With GGA-PBEsol, we obtain for Ca₂PdSi [Amm2] a lowest optical phonon at the zone centre (negative if imaginary) of 84.09 cm⁻¹, an electron-phonon coupling constant λ of 0.431 and an electrons' mean free path at 300 K of 5.152 nm.
With r²SCAN, we obtain for calcium selenate [I4̄] a lowest optical phonon at the zone centre (negative if imaginary) of 49.44 cm⁻¹.
Calculations on CdTi₂C [R3m] with HSE12 yield a lowest optical phonon at the zone centre (negative if imaginary) of 85.23 cm⁻¹.
Calculations on Hf₃S₅Se [R3] with rVV10 yield a lowest optical phonon at the zone centre (negative if imaginary) of 51.21 cm⁻¹.
Calculations on InGa3Al2Sb6 [Cm] with GGA-PBEsol yield a lowest optical phonon at the zone centre (negative if imaginary) of 31.92 cm⁻¹.
With r2SCAN+D3(BJ), we obtain for In₃GaSe₃S [Cm] (uniaxial [001] strain of +1%) a lowest optical phonon at the zone centre (negative if imaginary) of 44.39 cm⁻¹.
With r2SCAN+D3(BJ), we obtain for nitrogen [P6₃/mmc] (uniaxial [112̄0] strain of +1.5%) a lowest optical phonon at the zone centre (negative if imaginary) of -55.64 cm⁻¹.
With GGA-PBEsol, we obtain for TaMo₅ [Cmmm] (at a pressure of 15 GPa) a lowest optical phonon at the zone centre (negative if imaginary) of 175.4 cm⁻¹.
Calculations on BiSbOS2 [P4/nmm] (-3% biaxial strain in the (001) plane) with r2SCAN+D3(BJ) yield a lowest optical phonon at the zone centre (negative if imaginary) of -124.5 cm⁻¹.
With GGA-PBEsol, we obtain for CuInSiS₄ [I4̄] ((001) plane strained biaxially by +0.5%) a lowest optical phonon at the zone centre (negative if imaginary) of 83.55 cm⁻¹, a mean electronic relative permittivity of 7.234 and a long-wavelength refractive index (mean over directions) of 2.690.
With HSE06, we obtain for NbTa₂ [Fd3̄m] a lowest optical phonon at the zone centre (negative if imaginary) of -77.28 cm⁻¹.
Calculations on TaNbVN₃ [P6̄] with GGA-PBEsol yield a lowest optical phonon at the zone centre (negative if imaginary) of 189.9 cm⁻¹, a resistivity from phonons at 300 K (in the basal plane) of 20.53 μΩ cm, a resistivity from phonons at 300 K (along c) of 27.13 μΩ cm, an electron-phonon coupling constant λ of 0.187 and an electrons' mean free path at 300 K of 14.01 nm.
Calculations on MgAu3B [Pm-3m] with GGA-PBEsol yield a lowest optical phonon at the zone centre (negative if imaginary) of -54.82 cm⁻¹.
Calculations on BiTeS [C2/m] with LDA yield a lowest optical phonon at the zone centre (negative if imaginary) of 33.02 cm⁻¹.
Calculations on η-AuSn₄ [Ccce] ((010) plane strained biaxially by +0.8%) with r²SCAN yield a lowest optical phonon at the zone centre (negative if imaginary) of 30.04 cm⁻¹.
Calculations on AuInTe₄ [C2/m] ((001) plane strained biaxially by -3%) with r²SCAN yield a lowest optical phonon at the zone centre (negative if imaginary) of 42.95 cm⁻¹.